Computed values

Formula & Space group & Case & Theory & Remark & Surface energy σ [J m⁻²] \\
\hline
tetragonal Co$_{2}$Pt & No. 141 & (001) face, film 5.5 angstroms in thickness & PBEsol+SOC & - & 2.40 \\
hexagonal LaAg$_{3}$Zn$_{2}$ & No. 194 & (10$\bar{1}$0) face, film 3.9 angstroms in thickness & HSE06 & doubtful: it includes the strain energy of another functional's geometry & 0.90 \\